We ran r2SCAN+rVV10 shifted to the HSE06 gap on N₂O₂Pt (R3̄m, no. 166) and found that its ordinary-ray index of refraction at a wavelength of 589 nm is 2.35 and its index of refraction for c-polarized light (589 nm) is 1.95.
When Rb3Cu3P2 (R-3m) is calculated with r2SCAN+rVV10 shifted to the HSE06 gap, the ordinary-ray index of refraction at a wavelength of 589 nm is 3.15 and the index of refraction for c-polarized light (589 nm) is 2.70.
When Na₃PuRh₂S₆ (C2/m, no. 12) is calculated with r2SCAN shifted to the HSE06 gap, the n (λ = 589 nm, E at 43° to b) is 2.69, the index of refraction at 589 nm for light polarized 24° from the c-axis is 2.72 and the principal refractive index at 589 nm (36° from a) is 3.05.
When AgBiCs₂ (Cmcm, no. 63) is calculated with r2SCAN shifted to the HSE06 gap with spin–orbit coupling, the refractive index at 589 nm for light polarized along a is 2.90, the real part of the refractive index for E ∥ b at 589 nm is 4.32 and the index of refraction for c-polarized light (589 nm) is 3.83.
When stoiberite (Cu₅O₁₀V₂) is calculated with r2SCAN shifted to the HSE06 gap, the real part of the refractive index for E ∥ b at 589 nm is 2.33, the refractive index n for 589 nm light polarised almost normal to the a–b plane is 2.35 and the principal refractive index at 589 nm (5° from a) is 2.47.
When CdCl₆CsTi (C2, no. 5) is calculated with r2SCAN+U+rVV10 shifted to the HSE06 gap, the index of refraction at 589 nm for light polarized 26° from the c-axis is 1.72, the n (λ = 589 nm, E at 33° to b) is 1.74 and the principal refractive index at 589 nm (41° from a) is 1.74.
We ran r2SCAN+rVV10 shifted to the HSE06 gap on AlCuIn₄Se₈ (P4̄2m, no. 111) and found that its ordinary-ray index of refraction at a wavelength of 589 nm is 2.85 and its index of refraction for c-polarized light (589 nm) is 3.02.
We ran r2SCAN+rVV10 shifted to the HSE06 gap on CaB₅O₈(OH)·H₂O (P2₁/c, no. 14) and found that its real part of the refractive index for E ∥ b at 589 nm is 1.55, its index of refraction at 589 nm for light polarized 5° from the c-axis is 1.56 and its n(589 nm) nearly ⊥ bc is 1.61.
When C11H11F5O3S (P-1) is calculated with r2SCAN+rVV10 shifted to the HSE06 gap, the index of refraction at 589 nm for light polarized 40° from the c-axis is 1.51, the principal refractive index at 589 nm (43° from a) is 1.74 and the principal refractive index at 589 nm (47° from a) is 2.30.
We ran r2SCAN+U shifted to the HSE06 gap on F₅OTi₂ (P3₂21, no. 154) and found that its ordinary-ray index of refraction at a wavelength of 589 nm is 1.97 and its index of refraction for c-polarized light (589 nm) is 1.73.
We ran r2SCAN shifted to the HSE06 gap on La₃O₇Pu (Cmcm, no. 63) and found that its refractive index at 589 nm for light polarized along a is 2.10, its real part of the refractive index for E ∥ b at 589 nm is 2.08 and its index of refraction for c-polarized light (589 nm) is 2.06.
We ran r2SCAN shifted to the HSE06 gap on C₈KO₈Y (P4/mcc, no. 124) and found that its ordinary-ray index of refraction at a wavelength of 589 nm is 1.84 and its index of refraction for c-polarized light (589 nm) is 2.10.